DFT results

| crystal | system | method | remark | result |
|---|---|---|---|---|
| hydroxylated monoclinic ZrO2(-111) surface (4.5 bridging OH/nm²) | surface Zr atom (bonded to 6 O, and to Cl of the adsorbate; 1.7 Å below the adsorbate-free surface's top heavy atom; one of 2 alike) beside intact adsorbed SiCl4, 0.75 nm⁻² coverage | HSE06 ΔSCF on r²SCAN+rVV10 geometries | its lab check passed, but had no case like this; partly dissociated, with a bond stretched by over 18%; a bond of the surface opens; less sure for a transition metal in a compound | core-level Zr 3d5/2 binding-energy shift (relative to the substrate's own line) 0.20 eV |
| (101) surface of α-cristobalite SiO2 with a single-silanol density of 4.9 nm⁻² | Zr atom (bonded to 4 O, and to O of the surface) of intact adsorbed Zr(OiPr)4, 0.61 nm⁻² coverage | r²SCAN ΔSCF on r²SCAN+rVV10 geometries | not checked against measurements; at best metastable, as a reacted form is lower; less sure for a transition metal in a compound | core-level Zr 3d5/2 binding-energy shift (relative to Zr bonded to 4 O in gaseous Zr(OiPr)4) -0.01 eV; initial-state part of the Zr 3d5/2 shift (relative to Zr bonded to 4 O in gaseous Zr(OiPr)4) 0.61 eV; final-state (screening) part of the Zr 3d5/2 shift (relative to Zr bonded to 4 O in gaseous Zr(OiPr)4) -0.62 eV |